PBE predicts that ordered Ga0.5Al0.5N (Pmc21) has a volume of 11 Å³ per atom. PBEsol gives Li2SeO4 (Cmcm) a formation energy of -1.5 eV per atom. When Li2SeO4 (R-3) is measured, the formation enthalpy is -1127.7 kJ/mol, or -1.6697 eV/atom (single crystal, 298.15 K, solution calorimetry). PBE predicts that KZn2Ga2 (P4/nmm) has a lattice constant a of 4.440 Å, a lattice constant c of 11.22 Å, a density of 4.643 g/cm³, a mean distance to the nearest neighbour of 2.810 Å and a shortest distance between two atoms of 2.647 Å. PBE predicts that the (11-20) surface of Ca3SSe2 (P-6m2) (10.2 Å film) has a computed band gap of 2.2 eV. PBEsol gives CuAg3I4 (P-43m) (remark: doubtful) a static dielectric constant of 7. HSE06 gives ordered Hf0.5Ti0.5NF (Pm) a computed widest gap near the Fermi level of 3.163 eV and a computed gap between filled and empty levels of 3.163 eV. GFN1-xTB (tight binding) gives Cd_Ag in AgCl (R-3m) (under +2.4% of biaxial strain in the (111) plane, 12.5% Cd) a computed widest gap near the Fermi level of 1.878 eV and a computed gap between filled and empty levels of 0.000 eV. Experimentally, undoped AgCl (phase not stated) has a band gap of 3.2 eV (50 K). HSE06@PBE gives a (100)-oriented film of ordered Mg0.8Zn0.2O (about 9 Å thick ({211} on the underlying cubic axes), with Sn for the outermost Mg) an ionization energy of 6.6 eV.